Simulation summary

Within HISS+SOC, cubic BaSr (space group Fd3̄m) is found to have a calculated band gap of 0.00 eV.